First-principles data

Calculations on a C atom (in CHNiO2; bonded to H, 2 O and Ni) of the adsorbed product of the step O-Ni(C5H5)* + HCOOH → O-Ni(O2CH)* + CpH (earlier: NiCp2 binds at O-H and loses Cp as CpH) on low-cristobalite SiO2 (101) facet terminated by single silanols at 4.9/nm² (coverage 0.61 per nm²) with r²SCAN+rVV10 (remark: the product may have lower forms) yield a carbon–hydrogen bond length of 1.10 Å, a smallest bond length d(C–O) of 1.25 Å, a longest C–O bond length of 1.27 Å, a carbon–nickel bond length of 2.34 Å and a z − z(top heavy atom of the adsorbate-free surface) of 2.1 Å.

With HSE06 on r²SCAN geometries, we obtain for an O atom (bonded to 1 In, 1 Ga and 1 Zn; 3.81 Å from the defect) at interstitial H (charge -1; as a hydroxyl; nearest metals In at 2.4 Å, Zn at 2.4 Å, In at 2.5 Å, Ga at 2.6 Å and In at 3.1 Å) in amorphous In-Ga-Zn oxide (In:Ga:Zn = 3:2:1) (remark: such values missed their lab check; a learned potential made the glass; metals trap two of the electrons, and in HSE06 such forms are almost never as stable as charge +1) a ¹⁷O quadrupolar coupling constant C_Q of 5.59 MHz.

With ωB97M-V//ωB97X-D3(BJ), we obtain for the reaction of Co(tmeda)Cl2 with OH in the gas phase to form Co(CH3N(CH3)CH2CHN(CH3)CH3)Cl2 + H2O (tmeda: tetramethylethylenediamine) (remark: this method missed its lab check on activation energies; spin-contaminated; part of the path wasn't followed, so the barrier may be higher; a far lower saddle may exist) a ΔH‡(298 K) relative to separated reactants on the triplet surface of 4.7 kJ/mol.

Calculations on gas-phase ligand exchange between WBr5 and Al(CH3)2Cl to form WBr4Cl and Al(CH3)2Br with ωB97X-D3(BJ) yield a ΔS_rxn at 298 K and 1 bar of 1.2 J/(mol K) and a ΣZPE(products) − ΣZPE(reactants) of 0.5 kJ/mol.

With HISS, we obtain for Ga vacancy near the interface of coherently strained Al0.25Ga0.75N on GaN(0001) (3.6 Å into the GaN from interface 1, the Ga face, (0001), of GaN against Al0.25Ga0.75N, at a site bonded to 4 N, Fermi level at the VBM of GaN, against α-Ga) (remark: one site in one model; a broken-symmetry spin state; a hybrid's energy for a metal is a doubtful reference; not checked against measurements) a formation energy (q = +1) of 6.69 eV.

Calculations on a freestanding (001)-oriented monoclinic ZrO2 (P21/c) thin film with a thickness of 6 cation layers (2×1 cell, bare, doped with 1 La for Zr and 1 interstitial H per 54 Å² cell, dopants in the second cation layer) with LDA on r²SCAN+rVV10 geometries (remark: not checked against measurements) yield a solution energy E_sol referenced to h-La2O3, H2O and m-ZrO2 of -1.056 eV per La and a doping-induced change in the vacuum level difference (dopant-side surface minus opposite surface) of -0.29 eV.

Calculations on a complex of an O interstitial defect and B substituting for Ge in zinc-blende SiGe [F-43m] (an ordered alloy, charge -1, Cs symmetry, atom: the defect's O, with 1 B and 1 Si as neighbours) with r2SCAN yield a ∠B–O–Si of 166 °.

With ωB97X-D3(BJ), we obtain for gaseous Ti(NMe2)3(OSiH3) (name: tris(dimethylamido)(siloxo)titanium) a Ti Hirshfeld charge of 0.55 e, a Hirshfeld partial charge on each N(CH3)2 ligand of -0.08 e and a Hirshfeld population charge on the siloxy ligand of -0.30 e.

With PBEsol (partly with r²SCAN force constants) + T-matrix, we obtain for O on As's site in cubic BAs [F-43m] (charge +1, O relaxed off the site) (remark: not checked against measurements; from a small supercell, whose images affect the defect strongly) a lowest resonant phonon-scattering frequency, sharp or broad, from the scattering phase shifts of 7.6 THz.

With RPBE//rev-vdW-DF2, we obtain for CH3CH(CH3)N* dissociation to CH3CH(CH2)N* + H* on the CoSi2(110) surface exposing both Co and Si an intrinsic activation energy of the surface step, from the adsorbed reactant of 1.32 eV.

With HSE06 on r²SCAN+rVV10 geometries, we obtain for Mg,Ta-codoped polar orthorhombic ZrO2 (Pca2₁) with 3.12% Mg and 6.25% Ta on the cation sites (stress-free, one quasi-random Zr29Ta2MgO64 cell, uniform polarization reversal with oxygen crossing the cation planes, through Pbcm) a calculated energy band gap (at the transition state) of 5.2 eV.

Calculations on a bilayer of GaSe-type GaInS2 (S-Ga-In-S from the bottom) on GaSe in AbbA AbbA stacking (sites lettered from the bottom, anions in capitals, strained to a common lattice) with optB86b-vdW (remark: not checked against measurements; sensitive to the choice of valence shells) yield a ΔE vs. AbbA BccB stacking of 74.64 meV per unit cell and a vertical distance between the nearest atomic planes of adjacent layers of 3.794 Å.

Calculations on N2O* → NO* + N* on Mo(110) already carrying 4.5 × 10¹⁴ N(CH3)2/cm² (1.12 nm² cell) with harmonic transition-state theory on optB88-vdW//rev-vdW-DF2 (remark: the same calculation in rev-vdW-DF2 missed its lab check on clean surfaces' barriers; the layer rearranges into a higher form than its reference, and a lower one may exist; no saddle, as the path falls straight to the products) yield a log₁₀(k_−1/s⁻¹), reverse step, per site with θ = 1 for each reacting adsorbate, T = 300 °C of -8.4.

Calculations on a surface O atom (bonded to O and 3 La; 2.7 Å below the adsorbate-free surface's top heavy atom) beside reacted ClF3 (split into ClF2 (on La) and F (on La)) on hydroxylated hexagonal La2O3(0001) with a surface OH concentration of 10.0 × 10¹⁴ cm⁻² (coverage 0.83 per nm²) with r²SCAN ΔSCF on r²SCAN+rVV10 geometries (remark: its lab check passed, but had no case like this; one of several forms of this termination; the surface is metastable, as it has a lower form; other products may be lower; a little less sure, as it converged slowly) yield an O 1s binding energy (referenced to the vacuum level of the adsorbate-free surface, calibrated to one measured line) of 535.01 eV.

Calculations on the reaction O-H* + Y(MeCp)3 → O-Y(MeCp)2* + MeCpH (first ligand exchange) on α-Al2O3(0001) bearing 15.3 bridging OH per nm² (hydroxylated) (1.37 nm² cell) with transition-state theory on HSE06-D3(BJ)//r²SCAN+rVV10 (remark: r2SCAN+rVV10 missed its lab check on barriers) yield a decadic logarithm of the unimolecular rate constant (s⁻¹) for reaction of the adsorbed complex at 100 °C of -5.5, a decadic logarithm of the unimolecular rate constant (s⁻¹) for reaction of the adsorbed complex at 200 °C of -1.6, a decadic logarithm of the unimolecular rate constant (s⁻¹) for reaction of the adsorbed complex at 300 °C of 1.0 and a decadic logarithm of the unimolecular rate constant (s⁻¹) for reaction of the adsorbed complex at 400 °C of 2.8.

Calculations on vacancy-mediated migration of Nb in MoN [Pnma] (on Mo's site, paired with a vacancy of Mo, axes b < c < a, rich limits set by the pure elements or spontaneous vacancies, ignoring other compounds) with r2SCAN (remark: this method missed its lab check; the perfect host can distort, which makes this less sure; diffusion in real samples may be far faster) yield a Q with thermal equilibrium vacancies (Mo-rich limit) of 3.69 eV and a Q with thermal equilibrium vacancies (N-rich limit) of 2.67 eV.

Calculations on an Al vacancy near the interface of SiO2 deposited on the polar faces of Al0.25Ga0.75N (0.6 Å into the Al0.25Ga0.75N from interface 1, the metal face, (0001), of Al0.25Ga0.75N against SiO2, at a site bonded to 3 N + 1 O, Fermi level at the VBM of Al0.25Ga0.75N, against fcc Al) with r2SCAN (remark: one site in one model; not checked against measurements) yield a formation energy (q = -1) of 8.42 eV, a formation energy (q = -2) of 9.94 eV and a formation energy (q = -3) of 12.24 eV.

Calculations on extra H atom at an interstitial site near the amorphous ZrO2/amorphous Al2O3 interface (0.3 Å into the amorphous Al2O3 from interface 2, bonded to 1 O at charge +1, bonded to 2 Zr at charge -1) with HSE06 (remark: one site in one model; a metastable level; the H stays a proton, with its electrons on the stack's own atoms; this method missed its lab check; includes rebonding) yield a vertical charge transition level above the VBM of amorphous ZrO2 (charge 0 → +1) of 3.37 eV, a Franck-Condon relaxation energy in charge state +1 after the vertical transition from 0 of 1.34 eV and a ΔQ = (Σ mi ΔR_i²)^½ between charge states +1 and 0 of 3.8 amu^½ Å.

With HSE06 on r²SCAN geometries, we obtain for Zn2SnO4 (P4122), with 6.25% of Zn replaced by Sb (1.5 × 10^21 cm^-3) (periodic array of neutral dopants, site beside 4 O, at the undoped r2SCAN lattice, site symmetry 2, no spin-orbit coupling) (remark: this method missed its lab check) a calculated band gap change of the undoped host at the same electron concentration in a jellium background of -0.165 eV, an optical gap widening in a charged cell of the undoped host with as many extra electrons and a uniform positive background of 1.274 eV, an optical mass of the pristine host at the same free-electron density with compensating jellium of 0.440 m_e and a Drude plasma frequency of the pristine host with the same electron concentration and a uniform compensating background of 2.20 eV.

With PBEsol, we obtain for a kink in a step parallel to the [1-10] direction on the (110) facet of Ir [Fm-3m] (unreconstructed, from the vicinal (10 11 -2) surface with kinks 10.8 Å apart and terraces 10.1 Å wide, mean over the Ir atoms with 11 neighbours within 3.25 Å) a z − z_bulk (z along the outward normal of the vicinal surface) of 0.04 Å, an average relative bond-length change Δd/d_bulk of -0.3 % and an occupied d-band center relative to the Fermi level of -3.69 eV.

With HSE06, we obtain for Ta on Si's site in 4H-SiC [P63mc] (4H polytype, charge 0, spin 1/2, on the quasi-cubic site of Si, about C1 symmetry, nucleus: Ta with 5 C at 2.02 to 2.92 Å, part of the defect and with the most spin) (remark: transition-metal guests' couplings missed their lab check; not fully relaxed; much of the isotropic part may be the PAW potential's error; the PAW potential made test molecules' isotropic parts too large; the orbital term is left out, and may be large; the isotropic part lacks core polarization; in a test radical the isotropic part was over 25% off the all-electron value) a smallest-magnitude principal value of the ¹⁸¹Ta hyperfine coupling tensor of -138 MHz, a tantalum-181 hyperfine A-tensor principal value of intermediate magnitude of -211 MHz and a largest-magnitude principal value of A(¹⁸¹Ta) of -315 MHz.

Calculations on an In atom (neighbours O at 2.10, 2.17, 2.24 and 2.35 Å; nearest metal In at 3.16 Å; 2.08 Å from the defect) with the most spin in its sphere at an O vacancy holding one H (charge 0; as H on metal; the missing O was bonded to 2 In and 1 Ga; nearest metals In at 2.1 Å, Ga at 2.2 Å, In at 2.4 Å, Zn at 3.8 Å and In at 3.9 Å) in amorphous In-Ga-Zn oxide (In:Ga:Zn = 10:1:1) with LAK on r²SCAN geometries (remark: not checked against measurements; a learned potential made the glass; it may ionize in a larger cell; the isotropic part lacks core polarization; this form is never the stable one in HSE06) yield an A_iso(¹¹⁵In) of 5300 MHz, a principal hyperfine parameter Aii of ¹¹⁵In (smallest in magnitude) of 5208 MHz, a second-strongest principal hyperfine coupling to the indium-115 nucleus of 5211 MHz and a largest-magnitude principal value of the ¹¹⁵In hyperfine tensor of 5480 MHz.

Calculations on the reaction Al(Me-amd)(C2H5)2* → Al(Me-amd)(C2H5)* + C2H5* on Al/Cu-terminated η2-CuAl(001) (axes b < c < a) (Me-amd: N,N'-dimethylacetamidinate) with r²SCAN+rVV10//rev-vdW-DF2 (remark: this method puts whole depositions too far uphill) yield an energy change of the surface reaction, each species adsorbed on its own of -0.99 eV.

With r2SCAN, we obtain for interstitial Sb (Sb_i) diffusion in sinoite (Si2N2O) (path: the lowest for long-range travel along one line, charge -1) (remark: a rival form or path lies close; not checked against measurements) an activation volume for migration (positive when the barrier increases with pressure) of 8.6 Å^3, a dE_m/dε for in-plane biaxial strain, (001) plane (ε > 0 in tension) of -124 meV/% and a strain derivative of the migration barrier for uniaxial stress along [100] (tensile strain positive) of 11 meV/%.